DFT results

At the r2SCAN level, F trapped at a vacancy in Hf (space group P63/mmc) (F next to 3 Hf) shows a d_min(F-Hf) of 2.11 Å and a F–vacancy distance (vacancy on the nearest ideal Hf site) of 1.60 Å. According to PBEsol ΔSCF on HSE06 geometries, an O atom (bonded to 2 Si at 1.60 to 1.64 Å with an angle of 142°; 2.7 Å from the defect's centre; 1.7 Å into the Si from the interface) at interstitial O (charge 0; 0.1 Å into the Si from the interface) in a stack of SiO₂ on (001) silicon under 1.5% in-plane biaxial compression (remark: atoms' shifts narrowly missed their lab check; one small model of the interface; includes this model's interface dipole) has an O 1s core-level shift with respect to the mean binding energy in the interior of a-SiO₂ without the defect of -1.32 eV, an initial-state part of ΔEB(O 1s) w.r.t. the mean EB of interior sites in amorphous SiO₂ with the defect absent of -0.05 eV and an O 1s CLS, screening part (ref. mean line inside defect-free a-SiO₂) of -1.27 eV. At the harmonic transition-state theory on r²SCAN+rVV10//rev-vdW-DF2 level, the elementary step cyclo[CCCHCHCH]* → cyclo[CCCCHCH]* + H* on the Si/Ti-terminated Ti₅Si₃(0001) surface (remark: the same calculation in rev-vdW-DF2 missed its lab check on barriers; run without spin, with rev-vdW-DF2's change with spin added; the program warned about an electronic state) shows a 200 °C forward rate constant, log10(k/s⁻¹) of 0.0, a 300 °C forward rate constant, log10(k/s⁻¹) of 2.2, a 400 °C forward rate constant, log10(k/s⁻¹) of 3.8 and a 300 °C reverse rate constant per site at unit coverages, log10(k/s⁻¹) of -7.6. At the rev-vdW-DF2 level, CO(ad) on Ir(111) precovered with the same species at an areal density of 7.8 nm⁻² (1.03 nm² cell) (remark: the layer rearranges into a higher form than its reference, and a lower one may exist) shows an adsorbate net charge from Bader charge analysis of -0.12 e, a work function change upon adsorption, ΔΦ of 0.04 eV and a highest harmonic wavenumber of the adsorbate of 1993 cm^-1.